| formula | space group | method | result |
|---|---|---|---|
| lithium thallium chromium chloride LiTl2CrCl6 | No. 164 | r2SCAN+U+rVV10 | electron DOS mass mde 6.4 m_e; CB effective density of states at 300 K 4.1e+20 per cm³; separation between the lowest conduction band and the next one of the same spin 0.09 eV; hole mass 3.3 m_e; mdh* 7.4 m_e; effective density of states in the valence band at 300 K 5e+20 per cm³ |
| LiTlSeO4 | P63 | r2SCAN | electron DOS mass mde 2.0 m_e; CB effective density of states at 300 K 7.1e+19 per cm³; energy separation to the next conduction band 0.75 eV; hole mass 4.7 m_e; mdh* 7.7 m_e; effective density of states in the valence band at 300 K 5.4e+20 per cm³ |
| aluminum titanium vanadium oxide AlTiVO6 | No. 102 | r2SCAN | electron DOS mass mde 7.8 m_e; CB effective density of states at 300 K 5.4e+20 per cm³; energy separation to the next conduction band 0.06 eV; hole mass 2.1 m_e; mdh* 2.3 m_e; effective density of states in the valence band at 300 K 8.7e+19 per cm³ |
| Zn2OS | No. 122 | r2SCAN | electron DOS mass mde 0.19 m_e; CB effective density of states at 300 K 2.1e+18 per cm³; energy separation to the next conduction band 2.36 eV; hole mass 1.3 m_e; mdh* 1.6 m_e; effective density of states in the valence band at 300 K 5.1e+19 per cm³ |
| rubidium yttrium neptunium oxide Rb2Y2NpO6 | No. 12 | r2SCAN | electron DOS mass mde 9.1 m_e; CB effective density of states at 300 K 6.9e+20 per cm³; separation between the lowest conduction band and the next one of the same spin 0.02 eV; hole mass 25 m_e; mdh* 15 m_e; effective density of states in the valence band at 300 K 1.4e+21 per cm³ |
| barium silver fluoride Ba4AgF10 | No. 166 | r2SCAN | electron DOS mass mde 1.2 m_e; CB effective density of states at 300 K 3.3e+19 per cm³; separation between the lowest conduction band and the next one of the same spin 4.79 eV; energy separation to the opposite-spin conduction band minimum 4.67 eV; hole mass 2.5 m_e; mdh* 4.8 m_e |
| ordered Hf0.5Zr0.5PdSn | No. 6 | r2SCAN | electron DOS mass mde 1.5 m_e; CB effective density of states at 300 K 4.6e+19 per cm³; energy separation to the next conduction band 0.00 eV; hole mass 0.71 m_e; mdh* 2.4 m_e; effective density of states in the valence band at 300 K 9.4e+19 per cm³ |
| potassium fluoride KF3 | No. 19 | r2SCAN | electron DOS mass mde 39 m_e; CB effective density of states at 300 K 6.1e+21 per cm³; energy separation to the next conduction band 0.00 eV; hole mass 17 m_e; mdh* 11 m_e; effective density of states in the valence band at 300 K 9.7e+20 per cm³ |
| sodium thallium tin fluoride NaTlSn2F6 | No. 146 | r2SCAN+rVV10 | electron DOS mass mde 3.7 m_e; CB effective density of states at 300 K 1.8e+20 per cm³; energy separation to the next conduction band 0.50 eV; hole mass 2.3 m_e; mdh* 2.3 m_e; effective density of states in the valence band at 300 K 8.8e+19 per cm³ |
| Sr10Al2ClF25 | No. 227 | r2SCAN | electron DOS mass mde 0.51 m_e; CB effective density of states at 300 K 9e+18 per cm³; energy separation to the next conduction band 1.17 eV; mdh* 39 m_e; effective density of states in the valence band at 300 K 6.1e+21 per cm³; splitting of the top two valence bands 0.00 eV |
| Yb4Ge3O9F6 | Cmcm | r2SCAN | electron DOS mass mde 21 m_e; CB effective density of states at 300 K 2.4e+21 per cm³; separation between the lowest conduction band and the next one of the same spin 0.00 eV; energy separation to the opposite-spin conduction band minimum 3.78 eV; mdh* 14 m_e; effective density of states in the valence band at 300 K 1.3e+21 per cm³ |
| La3SbO7 | No. 2 | r2SCAN | electron DOS mass mde 1.0 m_e; CB effective density of states at 300 K 2.7e+19 per cm³; energy separation to the next conduction band 0.77 eV; hole mass 4.6 m_e; mdh* 5.7 m_e; effective density of states in the valence band at 300 K 3.4e+20 per cm³ |
| barium gadolinium gold telluride BaGdAuTe3 | No. 63 | r2SCAN+rVV10 | electron DOS mass mde 1.6 m_e; CB effective density of states at 300 K 4.9e+19 per cm³; separation between the lowest conduction band and the next one of the same spin 0.30 eV; hole mass 0.40 m_e; mdh* 0.48 m_e; effective density of states in the valence band at 300 K 8.3e+18 per cm³ |
| Ba2MnHfTe5 | Cmc21 | r2SCAN+rVV10 | electron DOS mass mde 0.75 m_e; CB effective density of states at 300 K 1.6e+19 per cm³; separation between the lowest conduction band and the next one of the same spin 0.16 eV; hole mass 1.2 m_e; mdh* 1.4 m_e; effective density of states in the valence band at 300 K 4e+19 per cm³ |
| GST124 | No. 55 | r2SCAN+rVV10 | electron DOS mass mde 0.50 m_e; CB effective density of states at 300 K 8.8e+18 per cm³; energy separation to the next conduction band 0.42 eV; hole mass 0.39 m_e; mdh* 1.7 m_e; effective density of states in the valence band at 300 K 5.4e+19 per cm³ |
| calcium arsenide | No. 167 | r2SCAN+rVV10 | electron DOS mass mde 0.25 m_e; CB effective density of states at 300 K 3.2e+18 per cm³; energy separation to the next conduction band 0.78 eV; hole mass 1.2 m_e; mdh* 2.9 m_e; effective density of states in the valence band at 300 K 1.2e+20 per cm³ |
| silver scandium telluride AgScTe2 | No. 166 | r2SCAN+rVV10 | electron DOS mass mde 1.8 m_e; CB effective density of states at 300 K 6.3e+19 per cm³; energy separation to the next conduction band 0.89 eV; hole mass 0.25 m_e; mdh* 0.54 m_e; effective density of states in the valence band at 300 K 1e+19 per cm³ |
| KSbF4 | No. 59 | r2SCAN | electron DOS mass mde 5.5 m_e; CB effective density of states at 300 K 3.2e+20 per cm³; energy separation to the next conduction band 0.00 eV; hole mass 5.4 m_e; mdh* 6.4 m_e; effective density of states in the valence band at 300 K 4.1e+20 per cm³ |
| sodium erbium yttrium selenide Na4ErY3Se8 | No. 166 | r2SCAN+rVV10 | electron DOS mass mde 1.1 m_e; CB effective density of states at 300 K 2.7e+19 per cm³; energy separation to the next conduction band 0.01 eV; hole mass 0.78 m_e; mdh* 1.5 m_e; effective density of states in the valence band at 300 K 4.6e+19 per cm³ |
| Rb2BaTa2O7 | I4/mmm | r2SCAN | electron DOS mass mde 1.1 m_e; CB effective density of states at 300 K 3.1e+19 per cm³; energy separation to the next conduction band 0.08 eV; hole mass 3.8 m_e; mdh* 7.0 m_e; effective density of states in the valence band at 300 K 4.7e+20 per cm³ |
| pyrochlore Yb2Mn2O7 | - | r2SCAN+U | electron DOS mass mde 9.3 m_e; CB effective density of states at 300 K 7.1e+20 per cm³; separation between the lowest conduction band and the next one of the same spin 0.00 eV; energy separation to the opposite-spin conduction band minimum 0.55 eV; hole mass 6.3 m_e; mdh* 5.7 m_e |
| Rb2ThCl4F2 | No. 12 | r2SCAN+rVV10 | electron DOS mass mde 9.5 m_e; CB effective density of states at 300 K 7.4e+20 per cm³; energy separation to the next conduction band 0.01 eV; hole mass 2.5 m_e; mdh* 3.6 m_e; effective density of states in the valence band at 300 K 1.7e+20 per cm³ |
| MgNi2O4 | I41/amd | r2SCAN+U | electron DOS mass mde 2.1 m_e; CB effective density of states at 300 K 7.8e+19 per cm³; separation between the lowest conduction band and the next one of the same spin 0.00 eV; energy separation to the opposite-spin conduction band minimum 1.49 eV; hole mass 1.7 m_e; mdh* 1.1 m_e |
| lithium chromium sulfide LiCrS2 | No. 164 | r2SCAN | electron DOS mass mde 4.1 m_e; CB effective density of states at 300 K 2.1e+20 per cm³; separation between the lowest conduction band and the next one of the same spin 0.12 eV; hole mass 3.7 m_e; mdh* 7.9 m_e; effective density of states in the valence band at 300 K 5.5e+20 per cm³ |
| strontium calcium fluoride Sr2CaF6 | No. 71 | r2SCAN | electron DOS mass mde 0.54 m_e; CB effective density of states at 300 K 1e+19 per cm³; energy separation to the next conduction band 1.23 eV; hole mass 3.4 m_e; mdh* 6.9 m_e; effective density of states in the valence band at 300 K 4.6e+20 per cm³ |
| Li3Ca2TaS6 | C2/m | r2SCAN | electron DOS mass mde 1.6 m_e; CB effective density of states at 300 K 5.2e+19 per cm³; energy separation to the next conduction band 0.19 eV; hole mass 0.91 m_e; mdh* 2.4 m_e; effective density of states in the valence band at 300 K 9.4e+19 per cm³ |
| RhF4 | Fdd2 | r2SCAN | electron DOS mass mde 3.3 m_e; CB effective density of states at 300 K 1.5e+20 per cm³; separation between the lowest conduction band and the next one of the same spin 0.22 eV; energy separation to the opposite-spin conduction band minimum 1.45 eV; hole mass 8.5 m_e; mdh* 7.6 m_e |
| CaAg2SiTe4 | No. 121 | r2SCAN+rVV10 | electron DOS mass mde 1.0 m_e; CB effective density of states at 300 K 2.6e+19 per cm³; energy separation to the next conduction band 0.46 eV; hole mass 0.49 m_e; mdh* 0.75 m_e; effective density of states in the valence band at 300 K 1.6e+19 per cm³ |
| calcium vanadium oxide CaV4O10 | No. 25 | r2SCAN+U | electron DOS mass mde 7.9 m_e; CB effective density of states at 300 K 5.6e+20 per cm³; separation between the lowest conduction band and the next one of the same spin 0.42 eV; hole mass 10 m_e; mdh* 9.1 m_e; effective density of states in the valence band at 300 K 6.9e+20 per cm³ |
| Na2BiAsTe4 | P2/m | r2SCAN+rVV10 | electron DOS mass mde 0.19 m_e; CB effective density of states at 300 K 2.1e+18 per cm³; energy separation to the next conduction band 0.70 eV; hole mass 0.81 m_e; mdh* 3.7 m_e; effective density of states in the valence band at 300 K 1.8e+20 per cm³ |
| Zr2N2S | P-3m1 | r2SCAN | electron DOS mass mde 0.74 m_e; CB effective density of states at 300 K 1.6e+19 per cm³; energy separation to the next conduction band 1.83 eV; hole mass 0.51 m_e; mdh* 0.48 m_e; effective density of states in the valence band at 300 K 8.5e+18 per cm³ |
| barium orthogermanate | No. 33 | r2SCAN | electron DOS mass mde 0.43 m_e; CB effective density of states at 300 K 7e+18 per cm³; energy separation to the next conduction band 0.38 eV; hole mass 15 m_e; mdh* 9.6 m_e; effective density of states in the valence band at 300 K 7.5e+20 per cm³ |